crystal	symmetry	case	method	result	measured
ordered In0.25Al0.75As	Cm, #8	uniaxial [001] strain of -2%	SevenNet-l3i5+D3(BJ) (machine-learned potential)	strain-induced change in total energy 2.270 meV/atom; σ_uniaxial (tensile > 0) -1.485 GPa	-
δ-GaSe	P63mc	-	PBE+D3(BJ)	length of lattice vector a 3.771 angstrom; lattice parameter c 31.76 angstrom; crystal density 5.051 g/cm^3; avg. NN distance rNN 2.460 angstrom; minimum nearest-neighbour distance for Ga 2.443 angstrom	a = 3.755, c = 31.99 Å (hexagonal, c = 32.0 A polytype); GaSe (phase not stated): density = 5.03 g/cm³ (298 K)